Q: What does r2SCAN+rVV10 give for the reaction SiC4H10* + SiC4H9* + H* → Si2C4H11* + C4H9* at a full inhibitor layer of butylsilane (bound by SiH3(nBu) → SiC4H10* + H2; 6.3 per nm²) on Ru(0001) (clean surface) (simulation cell cross-section 1.57 nm²)?
A: The Bader charge of the reacting Ru atom at the transition state is 0.17 e, the Bader charge of the reacting Si atom at the transition state is 0.79 e and the Bader charge of the reacting C atom at the transition state is -0.32 e.

Q: What does r2SCAN+rVV10 give for the reaction Ru(CO)3(tmm·H)* + H2 → RuH(CO)3* + tmm·H2 on disordered RuO2 layer on Ru(0001), with 3.8 OH per nm² (a model of ruthenium's native oxide), carrying the product of O-H* + Ru(tmm)(CO)3 → O-Ru(CO)3(tmm·H)* (simulation cell cross-section 1.57 nm²) (remark: one patch of a glass that a learned potential made)?
A: The Bader charge of the reacting Ru atom at the transition state is 1.10 e and the Bader charge of the reacting C atom at the transition state is -0.14 e.